r²SCAN+U run on SrMnF6 (P-31c) finished: E_f = -3.23 eV per atom
r²SCAN run on Ca4PdGe3 (Pmm2) finished: E_f = -0.72 eV per atom